Simulation summary

When triclinic ZnGa2SeSTe2 in P1, No. 1 is calculated with r²SCAN, the mean electronic dielectric constant ε∞ is 7.628 and the zero-frequency electronic refractive index (directional average) is 2.762.
We ran GGA-PBEsol on monoclinic TaW2Ru in C2/m, No. 12 and found that its D(E) averaged from about 0.2 eV below to about 0.2 eV above EF is 0.735 states/eV per atom, its average electron speed at the Fermi level is 4.871 10⁵ m/s, its Hill shear modulus is 126.0 GPa, its isotropic Young's modulus in the Voigt–Reuss–Hill (VRH) scheme is 330.7 GPa, its Drude plasma energy ħω_p averaged over directions is 6.276 eV and its bulk resistivity × MFP, directional mean is 7.572 10⁻¹⁶ Ω m².
When orthorhombic NbTa2W3 in Cmm2, No. 35 is calculated with optPBE-vdW, the enthalpy of formation is -0.03 eV per atom.
We ran PET-OMAD-S+D3(BJ) (machine-learned potential) on kesterite-type Cu2ZnGeS4 (remark: without LO-TO splitting) and found that its highest optical phonon frequency at Γ is 377 cm^-1.
When rhombohedral Pt4Ge4Te3S in R3, No. 146 is calculated with r²SCAN+SOC, the enthalpy of formation is -0.46 eV per atom.
We ran HSE on cubic Ta6AlGa in Pm-3, No. 200 (remark: doubtful: it includes the strain energy of another functional's geometry) and found that its enthalpy of formation is -0.15 eV per atom.
When Zn3SSe2 in I-4m2 is calculated with GGA-PBEsol, the theoretical E_gap is 1.45 eV.
When Ra2SeF2 in I4/mmm is calculated with PET-MAD-S 1.6 (machine-learned potential) (remark: without LO-TO splitting), the highest optical phonon frequency at Γ is 220 cm^-1.
We ran rev-vdW-DF2 on monoclinic Ca2HfZrSb3P in Pm, No. 6 and found that its theoretical E_gap is 0.00 eV.
When tetragonal Rb2Cd2F4BrCl in I4mm, No. 107 is calculated with SevenNet-0 (machine-learned potential), the atomic volume is 25.3 Å³/atom.
When Hg6S3SeTe2 in P3m1 is calculated with r²SCAN, the lowest zone-center optical phonon frequency (negative if imaginary) is 14.04 cm^-1.
When damiaoite (PtIn2) (sheared by +1.5% between the [110] and [001] axes) is calculated with HSEsol, the lowest zone-center optical phonon frequency (negative if imaginary) is 141.2 cm^-1.
We ran r²SCAN on MgLu2RhO6 in R-3 and found that its mass density is 8.284 g/cm3, its avg. NN distance rNN is 2.029 Å, its a is 5.480 Å, its c is 13.25 Å and its average nearest-neighbor distance at the 6-coordinate Rh site is 1.987 Å.
When monoclinic MnHgSeTe in Cm, No. 8 is calculated with LDA (remark: doubtful: it includes the strain energy of another functional's geometry), the enthalpy of formation is 0.01 eV per atom.
When tetragonal OsO2 in P4_2/mnm, No. 136 (sheared by +5.4% between the [110] and [001] axes) is calculated with HISS, the theoretical E_gap is 0.00 eV.
When cubic HfW in Fd-3m, No. 227 is calculated with HSE, the lowest zone-center optical phonon frequency (negative if imaginary) is 104.5 cm^-1.
When tetragonal VPd2Zn in P4/mmm, No. 123 is calculated with r²SCAN, the lowest zone-center optical phonon frequency (negative if imaginary) is 105.9 cm^-1.
When Cu3MoN4 in Pmn21 is calculated with GGA-PBEsol, the enthalpy of formation is 0.28 eV per atom.
When SnZnHg4Se4Te2 in Cm (at 4 GPa) is calculated with HSE, the theoretical E_gap is 0.50 eV.
When AgSbF6 in R-3 is calculated with GGA-PBEsol (remark: doubtful), the harmonic mean of the directional hole effective masses is 4.310 mₑ.
We ran r²SCAN+D3(BJ) on monoclinic Zr3TiSe2Te6 in P2/m, No. 10 (+1% isotropic strain within the (001) plane) and found that its atomic volume is 29.3 Å³/atom.
When orthorhombic MoNi5 in Cmmm, No. 65 is calculated with r²SCAN, the longest Mo bond length in the first coordination shell is 2.526 Å.
We ran HISS on Pt3Ge2 in Cmcm and found that its D(E) averaged from about 0.4 eV below to about 0.4 eV above EF is 0.286 states/eV per atom.
We ran r²SCAN+D3(BJ) on monoclinic Ga4Te3Se in Pm, No. 6 (sheared by +1.5% between the [100] and [010] axes) and found that its avg. NN distance rNN is 2.515 Å, its smallest first-neighbour distance of gallium is 2.425 Å and its longest Ga bond length in the first coordination shell is 2.683 Å.
We ran PET-OMat-S (machine-learned potential) on defect chalcopyrite ZnAl2Te4 and found that its enthalpy of formation is -0.47 eV per atom.
We ran HISS on tetragonal Ti6Ni4InGa in I4/mmm, No. 139 and found that its theoretical E_gap is 0.00 eV.
We ran PET-OMat-S (machine-learned potential) on Cu2B2S3Se in C2 (-2% biaxial strain in the (001) plane) and found that its atomic volume is 14.5 Å³/atom.
When rhombohedral BaCaS2 in R-3m, No. 166 (-0.8% isotropic strain within the (0001) plane) is calculated with HSE, the lowest zone-center optical phonon frequency (negative if imaginary) is 106.1 cm^-1.
When trigonal CaZn2P2 in P-3m1, No. 164 (ε = +4.5% along [11-20], all other strain components zero) is calculated with GGA-PBEsol, the strain energy per atom is 17.07 meV atom⁻¹ and the σ_uniaxial (tensile > 0) is 6.236 GPa.
We ran optB88-vdW on monoclinic ZrPt2S2Se4 in Cm, No. 8 (remark: doubtful) and found that its harmonic mean of the directional hole effective masses is 0.848 mₑ.
We ran GGA-PBEsol on rhombohedral PtNi3O6 in R3, No. 146 ((0001)-plane biaxial strain: +3%, cell clamped out of plane) and found that its net spin moment is 0.00 μ_B/atom.
When tetragonal Ti2NiPt in P4mm, No. 99 is calculated with RPA@r²SCAN, the enthalpy of formation is -0.53 eV per atom.